Calculated properties

With DFT (PBEsol), we obtain for neutral Si on the Ge site (Si_Ge) (site 1 of 2) in Co₇PdSi₂Ge₂ [Pm] (calculated in a cell of 24 atoms) a near-Fermi-level density of states (DOS, window half-width ≈ 0.4 eV) of 0.965 states/eV per atom, a near-EF spin polarization of -15.70 %, a total spin moment per cell of 5.151 μB and a largest on-site spin moment of 0.576 μB.
With DFT (PBEsol), we obtain for Bi substituting for P (Bi_P) in Rh₃P₂ [C222] (sublattice concentration 1/12) (remark: doubtful: it relaxed to a cell whose proportions differ from the given one's by over 8%) a substitution energy E_sub of 1.7 eV.
With DFT (r2SCAN), we obtain for AlCuSTe [Cc] a cell length a of 8.004 Å, a unit-cell parameter b of 8.002 Å and a c lattice constant of 6.828 Å.
With DFT (LDA), we obtain for the (110) surface plane of triclinic copper(II) tungstate (10.3 Å thick layer) (remark: not the ground state; doubtful: it includes the strain energy of another functional's geometry) a γ_surf of 1.1 J/m².
With r²SCAN+D3(BJ), we obtain for H substituting for N (H_N) (site 2 of 3) in VNb₄N₅ [P6̄m2] (sublattice concentration 1/20) a near-Fermi-level density of states (DOS, window half-width ≈ 0.4 eV) of 0.233 states/eV per atom.
Calculations on the (110) surface plane of AlIrTiMg [F4̄3m] (17.5 Å thick layer) with DFT (r2SCAN) yield a γ_surf of 1.9 J/m².
With DFT (LDA), we obtain for the (100) surface plane of ZnSc₂ [I4/mmm] (8.1 Å thick layer) (remark: doubtful: it includes the strain energy of another functional's geometry) a γ_surf of 1.7 J/m².
Calculations on PtTiS₂Se₂ [Pm] with rVV10 yield a calculated widest gap in the density of states around EF of 0.323 eV and a calculated electronic gap between occupied and empty levels of 0.323 eV.
With rev-vdW-DF2, we obtain for Zn substituting for Cd (Zn_Cd) in Hg₂CdMgSe₄ [I4̄2m] (sublattice concentration 1/4) (remark: doubtful: it includes the strain energy of another functional's geometry) a substitution energy E_sub of -0.1 eV.
With HISS, we obtain for the (100) surface plane of NiPt₅GeSi₂ [I4̄m2] (5.8 Å thick layer) (remark: doubtful: the cell's symmetry or starting geometry may have kept it from a lower structure) a near-Fermi-level density of states (DOS, window half-width ≈ 0.2 eV) of 0.264 states/eV per atom.
With TM, we obtain for a (010)-oriented slab of AuHfN (about 10 Å thick, orientation given in the ordered crystal's axes, with mercury in place of the outermost gold) a vacuum work function of 3.9 eV.
With DFT (PBEsol), we obtain for a neutral O vacancy (site 1 of 2) in ZnCr2SnO6 [R3] (40-atom cell, from the pure elements) a formation energy E_f of 3.8 eV.